First-principles data

[HSE] LuSc3In2F14 (Imm2) (remark: doubtful: it includes the strain energy of another functional's geometry): mixing enthalpy with respect to Cmmm Sc2InF7 and Cmmm Lu2InF7 = 3.328 meV per atom